Simulation summary

GLLB-SC predicts that BaCd₂P₂ (P3̄m1, #164) (+0.8% biaxial strain parallel to (0001)) has a directionally averaged hole effective mass (harmonic mean) of 0.214 m_e.

DFT (PBEsol) gives Au₈O₃S (P4̄2m, #111) a directionally averaged hole effective mass (harmonic mean) of 0.255 m_e.

DFT-LDA gives monoclinic LaTaO₄ (P2₁/c, #14) (-0.5% uniaxial strain parallel to [010]) a directionally averaged hole effective mass (harmonic mean) of 1.754 m_e, an E_strain of 0.196 meV/atom and a uniaxial stress (tension positive) of -1.040 GPa.

PBE+D3(BJ) gives In2Ga6TeSe7 (P3m1) a directionally averaged hole effective mass (harmonic mean) of 0.147 m_e.

WC gives BaAl₂HfO₆ (P4/mmm, #123) a directionally averaged hole effective mass (harmonic mean) of 2.179 m_e.

WC predicts that GeBi3SbS7 (P3m1) (-3% biaxial strain in the (0001) plane, other dimensions held) has a directionally averaged hole effective mass (harmonic mean) of 0.223 m_e.

r2SCAN meta-GGA predicts that HgZnS2 (Cm) (-1.5% uniaxial strain along [010]) has a directionally averaged hole effective mass (harmonic mean) of 0.320 m_e, an E_strain of 0.972 meV/atom and a uniaxial stress (tension positive) of -0.910 GPa.

GLLB-SC predicts that 1:2 ordered perovskite Ba₃MgNb₂O₉ has a directionally averaged hole effective mass (harmonic mean) of 1.396 m_e.

optB86b-vdW predicts that Ge2Sc2Te5 (P-3m1) (+2% uniaxial strain along [1-100]) has a directionally averaged hole effective mass (harmonic mean) of 0.652 m_e.

DFT (PBE) gives Pb₂SnTiO₆ (Pmm2, #25) (+4.5% shear deformation between [100] and [001]) (remark: doubtful) a directionally averaged hole effective mass (harmonic mean) of 0.693 m_e.

rev-vdW-DF2 predicts that PbSnSSe (Amm2, #38) (-2% uniaxial strain parallel to [100]) (remark: doubtful) has a directionally averaged hole effective mass (harmonic mean) of 0.138 m_e.

r2SCAN meta-GGA gives Cs₂PbSe₃ (C2/m, #12) (remark: doubtful) a directionally averaged hole effective mass (harmonic mean) of 0.651 m_e.

DFT (PBEsol) gives K2CoI4 (P21/m) (+0.8% biaxial strain in the (001) plane) (remark: doubtful) a directionally averaged hole effective mass (harmonic mean) of 2.937 m_e.

r2SCAN+D3(BJ) predicts that InGa3S4 (P3m1) (+1% biaxial strain in the (0001) plane) has a directionally averaged hole effective mass (harmonic mean) of 0.451 m_e, an E_strain of 1.696 meV/atom and an average in-plane stress (tensile positive) of 1.286 GPa.

GFN1-xTB (tight binding) predicts that B3N2P (Imm2) (remark: doubtful) has a directionally averaged hole effective mass (harmonic mean) of 0.474 m_e.

PW91 predicts that monoclinic AlNbO4 (C2/m) (+5.4% shear strain between [001] and [010]) (remark: doubtful) has a directionally averaged hole effective mass (harmonic mean) of 2.815 m_e.

DFT (PBEsol) predicts that cubic perovskite PbSnO3 (Pm-3m) (+2% uniaxial strain along [001], other dimensions held) (remark: doubtful) has a directionally averaged hole effective mass (harmonic mean) of 1.450 m_e.

vdW-DF-cx predicts that SrLaGaO₄ (I4mm, #107) (+0.75% biaxial strain parallel to (110)) (remark: doubtful) has a directionally averaged hole effective mass (harmonic mean) of 2.371 m_e.

DFT (PBEsol) predicts that CaPbTi2O6 (Pmm2) (remark: doubtful) has a directionally averaged hole effective mass (harmonic mean) of 1.394 m_e.

DFT (PBE) gives Sn₂GeSi₃N₈ (C2, #5) ((001) in-plane biaxial strain of +1.6%, no out-of-plane cell relaxation) (remark: doubtful) a directionally averaged hole effective mass (harmonic mean) of 1.685 m_e.

r2SCAN meta-GGA predicts that Pb₂ZrSnO₆ (P4/mmm, #123) (remark: doubtful) has a directionally averaged hole effective mass (harmonic mean) of 1.642 m_e.

r2SCAN meta-GGA predicts that GaAlP₂ (R3m, #160) has a directionally averaged hole effective mass (harmonic mean) of 0.282 m_e, a polycrystalline shear modulus in the Voigt-Reuss-Hill approximation of 55.22 GPa, a Hill-averaged Young's modulus of 137.5 GPa, an elastic constant C11 of 173.0 GPa and an elastic constant C12 of 53.24 GPa.

r2SCAN+rVV10 gives Mo₂Se₃Te (Imm2, #44) (+3% biaxial strain parallel to (010)) a directionally averaged hole effective mass (harmonic mean) of 0.851 m_e.

DFT-LDA gives Na₂Zn₂O₃ (P4₃2₁2, #96) (-1% biaxial strain parallel to (100)) a directionally averaged hole effective mass (harmonic mean) of 0.881 m_e.